Simulation summary

alpha-cristobalite SiO2 (101) surface carrying 4.9 × 10¹⁴ single silanols/cm², band of the antisymmetric deformation of CH3 bonded to C (mixed with the scissor of CH2 bonded to C and N; 2 modes per cell) at the reacting site before the step O-Hf(NEtMe)(OH)2* + H2O → O-Hf(OH)3* + HNEtMe (earlier: Hf(NEtMe)4 binds at O-H and loses NEtMe as HNEtMe, then H2O replaces the grafted group's NEtMe with OH, releasing HNEtMe (twice)), 1.6 nm² per periodic cell / r2SCAN+rVV10 (remark: such values missed their lab check in r2SCAN+rVV10) / mean harmonic wavenumber weighted by IR intensity 1484 cm^-1 / harmonic wavenumber ν̃ of the deuterated analogue (D instead of H) 1077 cm^-1
zinc-blende GaP (F-43m), As on Ga's site, net spin 1 μB at charge +1 and 0 μB at charge 0 / r2SCAN meta-GGA (remark: such values missed their lab check) / PL FWHM (0 K, electron capture, initial charge +1) 0.17 eV / free-to-bound emission linewidth at 0 K (hole capture in charge state 0) 0.16 eV
GeH4 adsorbed on Si(111), with one Cl on each top Si atom, coverage 0.87 per nm², intact / r2SCAN+rVV10 / shortest non-bonded adsorbate Ge to surface Cl distance 3.94 angstrom / largest change in germanium-hydrogen bond length on adsorption 0.002 angstrom
amorphous Co50Ta50 (a-Co50Ta50), quenched from the melt, FM start, no thermal vibrations / PBEsol + Kubo-Greenwood (remark: this method missed its lab check on glasses; a learned potential made the glass) / residual resistivity of the spin channel parallel to the starting moments 280 μΩ·cm / ρ_0 of the antiparallel-spin channel alone, relative to the starting moments 290 μΩ·cm
4H-SiC, sulfur-oxygen pair (S_C–O_i), 4H polytype, charge 0, on the C site with 4 Si at 1.89 Å, atom: O with 3 Si at 1.74 to 1.77 Å, part of the defect / r2SCAN ΔSCF (remark: such values missed their lab check) / O 1s core-level shift with respect to O_C in the +2 charge state -4.17 eV / initial-state contribution to the O 1s core-level shift relative to substitutional O on the C site in charge state +2 -4.90 eV / final-state component of the O 1s CLS (vs. O_C with q = +2) 0.73 eV
cluster of 3 antimony atoms on the bare (001) face of C54 TiSi2, lowest-energy motif found, surface reactions not excluded / r2SCAN+rVV10 (remark: it reacts with the surface, and a lower structure may well be missing; the thin slab distorts; the surface is metastable, as it has a lower form) / minimum intra-cluster Sb-Sb bond length 3.08 angstrom / shortest bond length to surface Si 2.55 angstrom / q_B(cluster) -1.06 e / Σm_Hirshfeld over the cluster atoms (spin only) 0.0 Bohr magnetons / adhesion energy of the cluster to the support, without cluster relaxation energy (positive = attractive) 9.09 eV
subsurface O interstitial at the Ir(211) stepped surface, 1.4 O atoms/nm², lowest-energy site 2.15–4.3 Å below the surface / BEEF-vdW on rescaled rev-vdW-DF2 geometries (remark: the same calculation in rev-vdW-DF2 missed its lab check on pure metals) / absorption energy E_abs (O from gaseous H2O minus H2, negative values exothermic) 4.51 eV / energy relative to the adsorbed state O* 4.59 eV
Ge(100)-(2×1), with one H on each dimer atom, surface Ge atom (bonded to 3 Ge, and to Si of the adsorbate; level with the adsorbate-free surface's top heavy atom) beside the adsorbed product of the step Ge-H* + SiCl4 → Ge-SiCl3* + HCl, coverage 0.78 per nm² / r2SCAN on r2SCAN+rVV10 geometries (remark: the product may have lower forms) / ground-state QTAIM charge of Ge -0.07 e / net Bader charge of the core-ionized germanium atom, core-hole charge included -0.55 e
amorphous Ga-Zn oxide (Ga:Zn = 2:1), O atom (bonded to 1 Ga and 3 Zn; 3.22 Å from the defect) at an O vacancy (charge +2; the missing O was bonded to 2 Ga and 1 Zn; nearest metals Zn at 1.8 Å, Ga at 2.1 Å, Ga at 2.6 Å, Zn at 3.0 Å and Ga at 3.3 Å) / LAK on r2SCAN geometries (remark: such values missed their lab check; a learned potential made the glass) / ¹⁷O C_Q 2.32 MHz
CoSi (P213), I trapped at a vacancy of Co, I next to 6 Co and 7 Si, one Si atom moved from its own site to a site of Co, including the vacancy's formation, I taken from HI with release of H2, removed Co referred to the pure element / r2SCAN+rVV10 on rescaled r2SCAN geometries (remark: not checked against measurements) / solution energy E_sol excluding zero-point energy 9.84 eV / dissolution energy with r2SCAN zero-point correction 9.87 eV
clean α-Al2O3(0001) surface, band of the rock of CH3 bonded to Si (the highest in wavenumber of 4 such; 3 modes per cell) at the reacting site after the step SiMe3Cl → SiMe3* + Cl*, 1.4 nm² per periodic cell / DFT (PBEsol) (remark: not checked against measurements; other bonds also changed, which the equation doesn't show; the product may have lower forms) / surface-normal component of the infrared intensity per cell 65 km/mol
gaseous LaH(tBu)2⁺, doublet, cation of: bis(tert-butyl)hydridolanthanum / ωB97X-D3(BJ) / centre-to-ligand La–H distance 2.086 angstrom / minimum center–ligand bond length r(La–C) 2.375 angstrom / longest La–C distance from the central atom to a ligand 2.694 angstrom / bond angle ∠(C–La–C) 97 ° / minimum C-La-H angle 100 ° / max. bond angle C-La-H 115 °